Simulation summary

compound; space group; case; functional; remark; result
HfPtRuSi2(100) slab; I-4m2, No. 119; 7.9-Å-thick slab; GGA-PBEsol; -; surface energy 2.36 J/m2
Ca2Sr5(010) slab; C2/m, No. 12; 8.7-Å-thick slab; r²SCAN; -; "mean distance to the nearest neighbour 4.096 Å; distance between the film's outermost nuclei 6.034 Å; shortest distance between two atoms 4.006 Å"
sodium gallate(110) slab; I-42d, No. 122; 7.3-Å-thick slab; HSE; -; calculated smallest direct gap 4.067 eV
BC2CsF8(010) slab; P21/m, No. 11; 3.8-Å-thick slab; AM05; doubtful: it includes the strain energy of another functional's geometry; surface energy 0.09 J/m2
KMgH9C2O10; P-1; -; DD-RSH-CAM; -; "calculated widest gap near the Fermi level 10.19 eV; calculated gap between filled and empty levels 10.19 eV"
KLi2Sb; -; thin (010)-oriented layer, thickness ≈ 14 Å, indices referred to the ordered cell, Ag substituted for the outermost Li; TM; -; ionization potential 3.61 eV
LuAlSi; Cmcm; -; GGA-PBEsol; -; volume 18.0 Å³/atom
Al2Ga3N6Sc; R3, No. 146; neutral Al-site vacancy (site 1 of 2), 48 atoms per supercell; r2SCAN50; -; "calculated gap between filled and empty levels 3.721 eV; net spin moment of the cell 3 μB; largest spin moment on one atom 0.684 μB"
ordered KMgAs0.5Sb0.5; P4mm, No. 99; -; r²SCAN; -; volume 29.3 Å³/atom
AuInSn(110) slab; F-43m, No. 216; 7.0-Å-thick slab; HSE; -; work function 4.30 eV
RbNaMgO2; -; (001) film, about 9 Å thick (on the ordered crystal's own axes); GGA-PBEsol; -; ionization potential 3.51 eV
magnesium bismuthide; -; thin (0001)-oriented layer, ~14 Å thick, outermost Bi replaced by Sb; r²SCAN; -; ionization potential 5.57 eV